{"compound": "CdPt2Ca2", "space_group": "Immm", "method": "RPBE + Boltzmann transport", "remark": "the same calculation in r2SCAN missed its lab check", "electron mean free path at 295 K, as ρλ over the phonon-limited resistivity (along a) [nm]": 13.6, "electron mean free path at 295 K, as ρλ over the phonon-limited resistivity (along b) [nm]": 14.5, "electron mean free path at 295 K, as ρλ over the phonon-limited resistivity (along c) [nm]": 16.0, "current-weighted electron mean free path at 295 K (along a) [nm]": 14.6, "current-weighted electron mean free path at 295 K (along b) [nm]": 15.4, "current-weighted electron mean free path at 295 K (along c) [nm]": 17.3}
{"compound": "MoB", "space_group": "I4_1/amd", "method": "RPBE + Boltzmann transport", "remark": "the same calculation in r2SCAN missed its lab check", "electron mean free path at 295 K, as ρλ over the phonon-limited resistivity (along a) [nm]": 7.07, "electron mean free path at 295 K, as ρλ over the phonon-limited resistivity (along c) [nm]": 7.87, "current-weighted electron mean free path at 295 K (along a) [nm]": 7.65, "current-weighted electron mean free path at 295 K (along c) [nm]": 8.28}
{"compound": "LiRh3", "space_group": "Imm2", "method": "RPBE + Boltzmann transport", "remark": "the same calculation in r2SCAN missed its lab check", "electron mean free path at 295 K, as ρλ over the phonon-limited resistivity (along a) [nm]": 5.50, "electron mean free path at 295 K, as ρλ over the phonon-limited resistivity (along b) [nm]": 4.62, "electron mean free path at 295 K, as ρλ over the phonon-limited resistivity (along c) [nm]": 5.13, "current-weighted electron mean free path at 295 K (along a) [nm]": 6.17, "current-weighted electron mean free path at 295 K (along b) [nm]": 5.19, "current-weighted electron mean free path at 295 K (along c) [nm]": 5.66}
{"compound": "InNi2Lu2", "space_group": "Cmmm", "system": "with the a axis shorter than b", "method": "r2SCAN + spin-orbit coupling + Boltzmann transport", "remark": "the same calculation in r2SCAN missed its lab check", "electron mean free path at 295 K, as ρλ over the phonon-limited resistivity (along a) [nm]": 9.10, "electron mean free path at 295 K, as ρλ over the phonon-limited resistivity (along b) [nm]": 8.37, "electron mean free path at 295 K, as ρλ over the phonon-limited resistivity (along c) [nm]": 8.87, "current-weighted electron mean free path at 295 K (along a) [nm]": 9.86, "current-weighted electron mean free path at 295 K (along b) [nm]": 8.80, "current-weighted electron mean free path at 295 K (along c) [nm]": 9.60}
{"compound": "LaCu2Si2", "space_group": "I4/mmm", "method": "r2SCAN + Boltzmann transport", "remark": "this method missed its lab check", "electron mean free path at 295 K, as ρλ over the phonon-limited resistivity (along a) [nm]": 12.5, "electron mean free path at 295 K, as ρλ over the phonon-limited resistivity (along c) [nm]": 11.0, "current-weighted electron mean free path at 295 K (along a) [nm]": 13.3, "current-weighted electron mean free path at 295 K (along c) [nm]": 12.0}
{"compound": "LuCu2", "space_group": "Imma", "method": "r2SCAN + Boltzmann transport", "remark": "this method missed its lab check", "electron mean free path at 295 K, as ρλ over the phonon-limited resistivity (along a) [nm]": 6.33, "electron mean free path at 295 K, as ρλ over the phonon-limited resistivity (along b) [nm]": 6.87, "electron mean free path at 295 K, as ρλ over the phonon-limited resistivity (along c) [nm]": 5.75, "current-weighted electron mean free path at 295 K (along a) [nm]": 7.31, "current-weighted electron mean free path at 295 K (along b) [nm]": 7.89, "current-weighted electron mean free path at 295 K (along c) [nm]": 6.42}